HfZrTiTeS5 (space group P1) was studied in r²SCAN+rVV10 (remark: doubtful: it includes the strain energy of another functional's geometry), where its HfZrTiS₆–HfZrTiTe₆ mixing energy (R3 endmembers as reference) equals 11.10 meV/atom.